First-principles data

Tetrakis(dimethylamido)hafnium adsorbed on a full inhibitor layer of FC6H4NH2 (bound by FC6H4NH2 + OH* → C6H5NF* + H2O; 3.3 per nm²), less one molecule per cell, on amorphous HfO2 surface with an OH density of 6.7 nm⁻² (simulation cell cross-section 1.19 nm²) was studied in rev-vdW-DF2//r2SCAN+rVV10 (remark: not checked against measurements; one patch of a glass that a learned potential made), where its ΔE_ads for the molecularly adsorbed state (negative = stable) equals -0.92 eV.